Q: What does r2SCAN+rVV10 give for a bilayer of GaSe-type GaInS2 (S-In-Ga-S from the bottom) on GaSe in AbbA BccB stacking (sites lettered from the bottom, anions in capitals, strained to a common lattice) (remark: not checked against measurements)?
A: The calculated energy band gap is 1.6 eV.